Calculated properties

Within PET-OMat-S (machine-learned potential), the magnesium scandium copper telluride MgScCuTe$_3$ (P2$_1$/m) is found to have a lowest zone-center optical phonon frequency (negative if imaginary) of 27.86 cm⁻¹.

MgZnP (C2/m) was studied in DFT (r2SCAN), where its formation energy per atom equals -0.42 eV atom⁻¹.